{"formula": "NiSi", "sg": "No. 59", "case": "uniaxial strain ε = +1% along [010]", "xc": "PBE", "D(E) averaged from about 0.2 eV below to about 0.2 eV above EF [states/eV per atom]": 0.276, "Fermi-surface average of vF [10⁵ m/s]": 5.760}
{"formula": "L12 Pt3Ga", "case": "uniaxial strain ε = +4.5% along [001]", "xc": "PBE", "D(E) averaged from about 0.2 eV below to about 0.2 eV above EF [states/eV per atom]": 0.727, "Fermi-surface average of vF [10⁵ m/s]": 3.305, "uniaxial stress σ (positive in tension) [GPa]": 8.155}
{"formula": "MnWC2", "sg": "Amm2", "xc": "PBEsol", "D(E) averaged from about 0.2 eV below to about 0.2 eV above EF [states/eV per atom]": 0.437, "Fermi-surface average of vF [10⁵ m/s]": 3.949}
{"formula": "CrNbO4", "sg": "No. 65", "case": "under uniaxial strain of +2.25% in the [010] direction, other dimensions fixed", "xc": "revPBE", "D(E) averaged from about 0.2 eV below to about 0.2 eV above EF [states/eV per atom]": 0.149, "spin polarization around the Fermi energy [%]": 97.02, "largest atomic spin magnetic moment [Bohr magnetons]": 2.799}